Calculated properties

| crystal | case | theory | remark | result |
|---|---|---|---|---|
| bare β-Ga2O3(010) | C atom (in CH3AlCl; bonded to 3 H and Al) of reacted AlMe2Cl (split into CH3AlCl (on Ga and O) and CH3 (on Ga)), coverage 0.73 per nm² | r2SCAN+rVV10 | the surface is metastable, as it has a lower form; other products may be lower | minimum C–H bond length 1.09 Å; largest bond length d(C–H) 1.10 Å; carbon–aluminum bond length 1.93 Å; perpendicular height above the outermost heavy atom of the adsorbate-free substrate 2.7 Å |
| hexagonal La2O3(0001) hydroxylated to 10.0 OH groups/nm² | surface O atom (bonded to H and 2 La; accepting an H bond from O, donating an H bond to O; 0.4 Å below the adsorbate-free surface's top heavy atom) beside the adsorbed product of the step OH* + H2O2 → OOH* + H2O, coverage 0.83 per nm² | PBEsol ΔSCF on r2SCAN+rVV10 geometries | its lab check passed, but had no case like this; one of several forms of this termination; the surface is metastable, as it has a lower form; the substrate's O line converged slowly; the product may have lower forms; a little less sure, as it converged slowly | ΔBE(O 1s) vs. the substrate peak 2.12 eV |
| polar o-phase (Pca21) ZrO2 (110) film with 8 layers of metal ions and vacuum on both sides | polar axis c, with 3 × (O replaced by 2 F) on each face per 37 Å² cell | one-shot HSE06 on r2SCAN+rVV10 orbitals and geometries | this method missed its lab check; it may have no barrier to the lower form; only metastable; the k-mesh can miss a band edge | average bulk-referenced IP of the two surfaces 10.48 eV |
| reaction Ir(EtCp)(chd)* → Ir(EtCp)* + chd* on Ir(111) precovered with 7.4 O per nm² | 1.61 nm² cell, chd: 1,3-cyclohexadiene | rev-vdW-DF2 | DFT didn't follow the whole path | breaking Ir-C bond distance at the TS 2.14 Å; ν_imag of the transition state (magnitude, slab frozen) 141 1/cm; net Bader charge on the adsorbate in the activated complex 0.94 e; ZPE correction to Ea,fwd 0.00 eV |